Calculated properties

r2SCAN+rVV10 run on amorphous InGaZnO4 with 6.9 OH per nm², reaction O-H* + O-SiH(NMe2)2* → (O)2SiH(NMe2)* + HNMe2 (later ligand exchange; following O-H* + SiH(NMe2)3 → O-SiH(NMe2)2* + HNMe2; the grafted Si is bonded to one O of the surface), 1.16 nm² cell (remark: may be largely strain; one patch of a glass that a learned potential made) finished: length of the new Si-O bond in the product = 1.62 Å
r2SCAN with HSE06 band edges run on zinc-blende GaAs in F-43m, O on As's site (remark: spin-orbit coupling matters here, and is left out; a charge may not be stable; this method missed its lab check) finished: transition level above valence band (+1/0) = 0.87 eV, transition level below conduction band (+1/0) = 0.49 eV, transition level above valence band (0/-1) = 0.93 eV, transition level below conduction band (0/-1) = 0.43 eV [experiment: GaAs (F-43m): defect level below the conduction band 0.82 eV (for O, donor, labelled EL2), defect level below the conduction band 825 meV (for O, deep acceptor, O on As site (EL-0))]
PBEsol run on P21/c monoclinic phase of Hf0.5Zr0.5O2 with Ce dopants occupying 12.5% of cation sites, zero stress, one Hf14Zr14Ce4O64 special quasirandom structure (SQS) finished: shortest edge of the pseudocubic cell = 5.178 Å, middle edge of the pseudocubic cell = 5.222 Å, longest edge of the pseudocubic cell = 5.343 Å
HSE06 run on diamond cubic elemental silicon in No. 227, thallium on a lattice site, minimum-energy configuration at every charge state finished: isotropic principal value of the elastic dipole (positive if it expands the crystal) (charge -1, Fermi level at the valence band top) = 7.4 eV